Crystal & System & Method & Remark & Al–N interatomic distance (3 closest N neighbours) [Å] & Stretching force constant between aluminum and each of its 3 nearest nitrogen atoms [eV/Å²] & Interatomic distance r(Al–N) to the 4th closest N atom [Å] & k_stretch(Al–N) for the 4th nearest N [eV/Å²] \\
\hline
c-boron nitride & Alᵢ, charge state +1 & PBEsol & from a small supercell, whose images affect the defect strongly & 1.75 & 21.6 & 1.78 & 19.2 \\